Calculated properties

Calculations on a pair made of a substitutional Zn dopant and O in an interstitial position in c-silicon (charge -1, spin 1/2, about Cs symmetry, nucleus: Si with 4 Si at 2.32 to 2.37 Å, 2.32 Å from the atom with the most spin, mean of 2 alike) with r2SCAN on HSE06 geometries yield an atomic spin population (Voronoi partitioning) of 0.029 electrons.